| compound | case | functional | remark | quadrupole coupling C_Q of ¹⁷O [MHz] | field-gradient asymmetry η |
|---|---|---|---|---|---|
| amorphous InGaZnO4 (cooled at 270 K/ps) | O atom (neighbours Zn at 1.98 Å (which has 4 O), Zn at 2.11 Å (3 O), In at 2.13 Å (6 O), In at 2.16 Å (5 O); 2.82 Å from the defect) at an O vacancy (charge 0; the missing O was bonded to 2 In and 1 Zn; nearest metals Zn at 1.7 Å, In at 1.8 Å, In at 2.3 Å, Ga at 3.2 Å and Ga at 3.2 Å) | LAK on r²SCAN geometries | such values missed their lab check; a learned potential made the glass | 2.94 | 0.67 |